First-principles data

Task: estimate the r2SCAN result for TiVC (space group P21/m).
Answer: mean distance from the Ti site to its 3 nearest neighbours 2.111 Å

Task: estimate the r2SCAN result for WTiN (space group C2/m).
Answer: mean distance from the Ti site to its 3 nearest neighbours 2.056 Å